DFT results

Ti₄SiC₃ MAX phase by r2SCAN meta-GGA → logarithmic average phonon frequency ω_log in r2SCAN 30.2 meV, defect-free London length λL with the r2SCAN functional 62 nm, r2SCAN superconducting coherence length in the clean limit 193 nm, r2SCAN superconducting gap anisotropy on the Fermi surface 84 %, twice the first moment of the Eliashberg function α²F(ω) in r2SCAN 817 meV²